Calculated properties

formula, case, functional, highest harmonic vibrational frequency [cm^-1]
[Pb(H3SiO4)(OH)(H2O)2] in aqueous solution, "seesaw, singlet, ligand bound by 1 O, protonated at O ×3; ligand, in any protonation state: silicate", B3LYP-D4/C-PCM with no outer waters, 3832